Calculated properties

hydroxylated m-HfO2(001) at a bridging OH coverage of 7.6 nm⁻², B atom (bonded to 3 Cl, and to O of the surface) of intact adsorbed BCl3, θ = 0.95 nm⁻²
functional: PBEsol ΔSCF on r2SCAN+rVV10 geometries
remark: not checked against measurements
ΔBE(B 1s) vs. gas-phase BCl3 (reference B bonded to 3 Cl): -2.00 eV

aqueous oxidation of the Si-H bond of Si-H on the dimer of a nine-atom cage cut from Si(100) and capped with H (a cluster model of silicon) by H2O2 with F⁻, 3 additional explicit water molecules, 1 M preassociated etchant, stepwise oxidation
functional: PBE0-D3(BJ)/SMD//B3LYP-D4
remark: this method missed its lab check; the change with temperature is unreliable
log10 of the Eyring rate constant per bond (s⁻¹) at 80 °C and 1 M preassociated etchant: -5.3

amorphous InGaZnO_x (In/Ga/Zn molar ratio 1/3/6), O atom (bonded to 1 In, 1 Ga and 1 Zn; 2.91 Å from the defect) at an O vacancy with one H 2.9 Å away (charge -1; as H on metal; the missing O was bonded to 1 Ga and 3 Zn; the metals nearest to the vacant site are Zn at 1.7 Å, Ga at 1.7 Å, Zn at 1.7 Å, Zn at 2.6 Å and Zn at 2.9 Å)
functional: HSE06 on r2SCAN geometries
remark: such values missed their lab check; a learned potential made the glass; metals trap two of the electrons, and in HSE06 such forms are almost never as stable as charge +1
nuclear quadrupole coupling constant C_Q of ¹⁷O: 5.01 MHz

non-crystalline Al3O3N, reaction Al-O + NH3 → Al-NH2 + H-O of one molecule with one Al-O bond, at one 1.78 Å bond picked for a low transition state and for a low product, with the attacked Al bonded to 4 O and 1 N, and the leaving O to 3 Al at angles of 131° and 134° to the bond
functional: transition-state theory on r2SCAN+rVV10
remark: not checked against measurements; a learned potential made the glass; other bonds change too; includes the molecule's move from another atom, where it may react more easily; the attacked bond doesn't fully break; no tunnelling or back reaction
log10 of the attempt frequency in s⁻¹ at 25 °C, including the zero-point energy factor: 15.1
log10 of the attempt frequency in s⁻¹ at 400 °C, including the zero-point energy factor: 14.1
log10 of the attempt frequency in s⁻¹ at 900 °C, including the zero-point energy factor: 13.8

amorphous oxide of In and Ga in the atomic ratio 1:1, In atom (bonded to 5 O; to 6 O without the defect; 2.41 Å from the defect) at an O vacancy holding one H (charge -1; as H on metal; the missing O was bonded to 3 In and 1 Ga; nearest metals Ga at 1.5 Å, In at 2.4 Å, In at 2.4 Å, In at 2.5 Å and Ga at 3.6 Å)
functional: r2SCAN
remark: such values missed their lab check, which had only other elements; a learned potential made the glass; it may ionize in a larger cell; metals trap two of the electrons, and in HSE06 such forms are almost never as stable as charge +1
¹¹⁵In NMR quadrupolar coupling parameter C_Q: 216 MHz
asymmetry ηQ of the quadrupole coupling tensor: 0.39

N_O defect near the interface between amorphous Al2O3 and the amorphous InGaZn4O7 beneath it, 1.0 Å deep in the a-InGaZn4O7 layer measured from interface 1, bonded to 1 Al, 2 Ga and 1 Zn
functional: HSE06
remark: one site in one model; includes a wider rearrangement of the stack; not converged with the cell's size; this method missed its lab check
spacing of the (q/q−1) and (q+1/q) charge transition levels, U_eff = ε(q/q−1) − ε(q+1/q), at q = +3: 0.20 eV

InP (F-43m) with Al on 6.25% of the In sites (1.2×10²¹ cm⁻³), periodic array of neutral dopants, at the undoped r2SCAN+rVV10 lattice, no spin-orbit coupling
functional: LAK on r2SCAN geometries
remark: the same calculation in HSE06 missed its lab check
calculated change in Eg with doping (host-like valence edge to host-like conduction edge): 0.051 eV

β-Si3N4(0001) termination carrying 6.0 NH2 + 6.0 NH per nm², C atom (in a molecule with no bond to the surface; bonded to 3 H and Hf) of intact adsorbed Hf(MeCp)2Me(OMe), θ = 0.67 nm⁻²
functional: HSE06 ΔSCF on r2SCAN+rVV10 geometries
remark: its lab check passed, but had no case like this
C 1s core ionization energy (relative to the vacuum level of the surface with no adsorbate, calibrated using one experimental peak): 287.29 eV